Computed values

crystal; space group; case; method; remark; result
gaseous Zn(acac); -; name: (acetylacetonato)zinc; ωB97M-V//ωB97X-D3(BJ); -; "Zn 4s share of the extra electron's orbital in the relaxed anion 81 %; O 2p share of the extra electron's orbital in the relaxed anion 9 %; share of the extra electron's orbital in the relaxed anion that lies outside the free atoms' occupied shells 7 %; root-mean-square radius of the extra electron's orbital in the relaxed anion 1.9 Å"
gas-phase reaction Ga(MeCp)3 → Ga(MeCp)2 + MeCp; -; -; a collision-limit estimate on r2SCAN-D4//PBE0-D3(BJ); not checked against measurements; "log10 of an upper bound on the high-pressure rate constant in s⁻¹ (200 °C) -3.8; log10 of an upper bound on the high-pressure rate constant in s⁻¹ (300 °C) 0.6; log10 of an upper bound on the high-pressure rate constant in s⁻¹ (400 °C) 3.6"
the midpoint of the slip by 1/2[1-11] on (110) in a random bcc W0.5Ta0.5 alloy; -; without segregation; RPBE on r2SCAN geometries; not checked against measurements; generalized stacking fault energy 1214 mJ/m²
silylation channel of the gas-phase Pt(CH3)2(CO)2 + SiH4 reaction leading to Pt(SiH3)(CH3)(CO)2 + CH4; -; -; PBE0-D3(BJ)//ωB97X-D3(BJ); not checked against measurements; transition-state enthalpy at 298 K (relative to the separated reactants, singlet path, step 1 of 2) 80.8 kJ/mol
amorphous In-Ga-Zn oxide (In:Ga:Zn = 4:2:3); -; "O atom (of a hydroxyl; neighbours Zn at 2.00 Å (which has 4 O), In at 2.13 Å (6 O), In at 2.22 Å (6 O); H at 1.026 Å; 1.03 Å from the defect) at interstitial H (charge +1; as a hydroxyl; nearest metals Zn at 2.2 Å, Zn at 2.6 Å, In at 2.6 Å, In at 2.7 Å and In at 2.8 Å), 1 eV broadening, energy scale calibrated to ZnO's measured peak"; LAK with a full core hole on r2SCAN geometries; "such values missed their lab check; a learned potential made the glass"; "onset of the O K-edge absorption (where the cross-section reaches 0.25 Mb) 533.71 eV; centroid of the O K-edge absorption (over 528 to 548 eV) 539.74 eV; peak energy of the O K-edge absorption (the only peak) 539.0 eV"
the gas-phase dissociation CHClBr2⁺ (rearranged) → CHClBr + Br⁺; -; -; ωB97M-V//ωB97X-D3(BJ); not checked against measurements; dissociation energy at 0 K 4.03 eV
gaseous WPhCl5; -; name: pentachloro(phenyl)tungsten; binary-encounter-Bethe (BEB) theory on Hartree-Fock orbitals with an ωB97M-V threshold; "not checked against measurements; Hartree-Fock's electronic state may differ from DFT's"; "peak total electron-impact ionization cross section 30.8 Å²; electron energy at the peak of the ionization cross section 74 eV"
LiPtAl2; Fm-3m; r²SCAN geometry; r2SCAN; -; product ρλ of resistivity and mean free path (constant mean free path) 10.7 ×10⁻¹⁶ Ω m²
a-Ga-Zn-O (cation ratio Ga:Zn = 1:5); -; O atom (bonded to 1 Ga and 3 Zn at 1.87 to 2.03 Å), undefected host, quenched structure no. 1; r2SCAN with semicore states; "such values missed their lab check; a learned potential made the glass; the sign means little, as η is near 1"; quadrupole coupling C_Q of ¹⁷O 2.50 MHz
bare W(110) surface; -; "reaction [C2H3O2]* + Mo(PhEt)2 → [C2H3O2]Mo(PhEt)* + PhEt (Mo(PhEt)2 = bis(ethylbenzene)molybdenum) at a full inhibitor layer of acetic acid (bound by AcOH → C2H3O2* + ½ H2; 7.4 per nm²), less one molecule per cell,, 1.48 nm² supercell"; optB88-vdW//r2SCAN+rVV10; "not checked against measurements; from a constrained structure, not a true saddle; the top may be a constrained point on the way into the layer; the true top may be higher"; "transition-state energy (relative to the separated reactants) 2.61 eV; activation barrier (from the adsorbed state) 3.41 eV"
amorphous Al2O3 with 7.2 OH per 100 Å² of surface; -; "reaction O-H* + Mo(NtBu)2(NMe2)2 → O-Mo(NtBu)2(NMe2)* + HNMe2 (Mo(NtBu)2(NMe2)2 = bis(tert-butylimido)bis(dimethylamido)molybdenum) at a full inhibitor layer of acetylacetone (enol) (bound by Hacac + OH* → C5H7O2* + H2O; 3.6 per nm²), in-plane cell area 1.11 nm², pressure of the gas 10 Pa"; transition-state theory on ωB97M-V//r2SCAN+rVV10; "not checked against measurements; a surface atom is drawn up, over an unknown barrier; an unconfirmed saddle; crowded by its periodic images; one patch of a glass that a learned potential made; the slab has a lower form; with estimated vibrations"; "log10 of the net rate per site in s⁻¹, ignoring competing reactions (150 °C) -13.5; log10 of the net rate per site in s⁻¹, ignoring competing reactions (250 °C) -12.0; log10 of the net rate per site in s⁻¹, ignoring competing reactions (350 °C) -11.0"
amorphous SiO2 with 4.1 OH per nm²; -; "reaction O-H* + Hf(NEtMe)4 → O-Hf(NEtMe)3* + HNEtMe (Hf(NEtMe)4 = tetrakis(ethylmethylamido)hafnium) at a full inhibitor layer of acetic acid (bound by AcOH + OH* → C2H3O2* + H2O; 3.4 per nm²), less one molecule per cell,, 1.45 nm² cell, gas at 10 Pa"; transition-state theory on r2SCAN+rVV10; "not checked against measurements; one patch of a glass that a learned potential made; the separated products may be too high; the slab has a lower form; with estimated vibrations"; "Arrhenius activation energy of desorption of the gaseous product (250 °C) 0.55 eV; log10 of the prefactor of desorption of the gaseous product in s⁻¹ (250 °C) 18.1; log10 of the rate constant of desorption of the gaseous product in s⁻¹ (250 °C) 12.8"
bare GaAs (001) slab with a c(4×4)β surface reconstruction; -; neutral Sn atom on Ga's site, 1.28 nm² surface cell; r2SCAN+rVV10; -; "mean length of the Sn atom's bonds to the host (in the third atomic layer) 2.60 Å; mean length of the Sn atom's bonds to the host (in the fifth atomic layer) 2.60 Å; mean length of the Sn atom's bonds to the host (in the seventh atomic layer) 2.60 Å; mean length of the Sn atom's bonds to the host (in the ninth atomic layer) 2.60 Å"
one silicon atom incorporated on the titanium sublattice of Al3Ti at 4.0 Å below the aluminum-terminated (110) face; -; structural relaxation displaces silicon from the site; r2SCAN+rVV10 on rescaled rev-vdW-DF2 geometries; the same calculation in rev-vdW-DF2 missed its lab check on pure metals; substitution energy (Si taken from solid Si, Ti returned to solid Ti) 2.36 eV
gas-phase formation of BBr2NHNH2 and HBr from BBr3 and N2H4 by protonolysis; -; -; PW6B95-D3(BJ)//ωB97X-D3(BJ); the same calculation in ωB97M-V missed its lab check on activation energies; activation enthalpy at 298 K (from separated reactants, singlet path) -15.7 kJ/mol
gas-phase reaction InMe3(NCMe) → InMe3 + MeCN; -; NCMe: acetonitrile; a collision-limit estimate on PBE0-D3(BJ); not checked against measurements; log10 of an upper bound on the high-pressure rate constant in s⁻¹ (200 °C) 12.4
aqueous [AsO3(OH)]²⁻; -; tetrahedral, singlet; ωB97M-V/SMD//B3LYP-D4 with no outer waters; -; "HOMO energy -9.317 eV; LUMO energy (may be a diffuse state) 0.990 eV; continuum solvation energy -1001.5 kJ/mol; dipole moment (about the center of mass) 4.78 D"
CH3CHCH adsorbed on Si-terminated TaSi2(10-12); -; -; rev-vdW-DF2; -; "net Bader charge on the adsorbate -0.86 e; work function change on adsorption (one adsorbate per 1.53 nm²) -0.42 eV; highest harmonic wavenumber of the adsorbate 3022 cm-1"
bromine substituted for one ruthenium atom 4.2 Å beneath the CsCl-type RuSi(110) surface terminated by both ruthenium and silicon; -; -; BEEF-vdW on rescaled rev-vdW-DF2 geometries; the same calculation in rev-vdW-DF2 missed its lab check on pure metals; substitution energy (Br taken from gaseous HBr minus ½ H2, Ru returned to solid Ru) 7.05 eV
gaseous IrI; -; -; PBE0-D3(BJ); spin-orbit coupling is treated only roughly; energy of the broken-symmetry singlet relative to the triplet 31.6 kJ/mol
amorphous Ta2O5 with 4.7 OH per nm²; -; "tricarbonyl(trimethylenemethane)ruthenium adsorbed on a full inhibitor layer of bis(dimethylamino)dimethylsilane (bound by SiMe2(NMe2)2 + H* → SiC4H12N* + C2H7N; 3.1 per nm²), less one molecule per cell,, 1.27 nm² cell, gas at 10 Pa"; transition-state theory on rev-vdW-DF2//r2SCAN+rVV10; "not checked against measurements; one patch of a glass that a learned potential made; the slab has a lower form; with estimated vibrations"; log10 of the equilibrium fractional coverage by the intact molecule, ignoring reactions (250 °C) -10.5
dissociation of ReOCl3 into ReCl3 and O in the gas phase; -; -; r2SCAN-D4//ωB97X-D3(BJ); not checked against measurements; bond dissociation energy at 0 K 6.62 eV
Hg + Hg system (two neutral atoms in free space); -; most stable electronic state found within the spin-unrestricted approach; scalar-relativistic LDA; unlike r2SCAN's; net number of unpaired spins (0.5 Å apart) 2
HF2⁻-mediated Ti–O bond scission in the TiO2 model cluster Ti(OH)3-OTi(OH)3 in water; -; plus 3 explicit H2O, etchant conc. 1 M, route beginning with attachment of the incoming group to the metal; ωB97M-V/SMD//B3LYP-D4; "this method missed its lab check; the metal has fewer neighbors than in many solids, so may react far more easily than its film; the metal may hold too few waters; ωB97M-V's barriers on metals are below measured ones; forms with a further bridge, which can be much lower, were left out"; "Gibbs energy barrier at 25 °C (largest rise from the reactants or any minimum reached first) 50.0 kJ/mol; log10 of the Eyring rate per bond in s⁻¹ (25 °C, 1 mol/L of etchant) 4.0"
baddeleyite-type HfO2; -; point defect Ta(i), charge 0, spin 1/2, about C1 symmetry, nucleus: Hf with 7 O at 2.12 to 2.26 Å and 1 Ta at 2.64 Å, 2.64 Å from the atom with the most spin; r2SCAN on HSE06 geometries; -; net spin on the atom (in its Voronoi cell) 0.195 electrons
gas-phase reaction ReCl3 → ReCl2 + Cl; -; -; PBE0-D3(BJ); a ground state's spin is unsure; "bond dissociation enthalpy at 298 K 318.1 kJ/mol; reaction entropy at 298 K and 1 bar 107 J/(mol K)"
gaseous Cu(acac)(CNMe)⁻; -; doublet, anion of: (acetylacetonato)(methyl isocyanide)copper; ωB97X-D3(BJ); the ion is at best metastable; "shortest Cu-O distance (center to ligand) 2.075 Å; longest Cu-O distance (center to ligand) 2.082 Å; Cu-C distance (center to ligand) 1.853 Å; smallest C-Cu-O angle 135 degrees; largest C-Cu-O angle 136 degrees; O-Cu-O angle 88 degrees"
clean (001) surface of germanium with 2×1 periodicity; -; reaction Sb (adatom) + Ge (top layer) → Sb (top layer) + Ge (adatom) (incorporation of an adatom), 2.56 nm² surface cell; RPBE//r2SCAN+rVV10; not checked against measurements; incorporation energy (negative if favourable) -0.31 eV
bare TiN(100); -; "O atom (in MoO2; bonded to Mo, and to Ti of the surface; one of 2 alike) of the adsorbed product of the step MoO2Cl* → MoO2* + Cl* (earlier: MoO2Cl2 dissociates at its bond to Cl), coverage 0.86 per nm²"; r2SCAN on r2SCAN+rVV10 geometries; the product may have lower forms; "Bader charge of O (ground state) -1.08 e; Bader charge of O (with the core hole, counting its charge) -0.74 e; adsorbate's gain of Bader electrons with the core hole (which overstates the charge transfer) 0.82"
α-GaN; -; point defect Ga(N), charge -1, spin 1/2, about Cs symmetry, nucleus: Ga with 4 N at 1.91 to 1.95 Å, 4.94 Å from the atom with the most spin, mean of 2 alike; DD-PBE0 on HSE06 geometries; -; "quadrupole coupling eQVzz/h of ⁶⁹Ga 6.09 MHz; net spin on the atom (in its Voronoi cell) 0.006 electrons"
amorphous In-Ga oxide (In:Ga = 1:1); -; "O atom (bonded to 2 In and 1 Ga; 3.75 Å from the defect) at an O vacancy holding one H (charge -1; as H on metal; the missing O was bonded to 3 In; nearest metals In at 1.7 Å, In at 1.9 Å, In at 2.4 Å, Ga at 3.4 Å and In at 3.4 Å)"; LAK on r2SCAN geometries; "such values missed their lab check; a learned potential made the glass; metals trap two of the electrons, and in HSE06 such forms are almost never as stable as charge +1"; quadrupole coupling C_Q of ¹⁷O 3.13 MHz
the gas-phase dissociation Ni(CO)2(thf) → Ni(CO)2 + THF; -; thf: tetrahydrofuran; B2GP-PLYP-D3(BJ)//ωB97X-D3(BJ); not checked against measurements; bond dissociation energy at 0 K 1.13 eV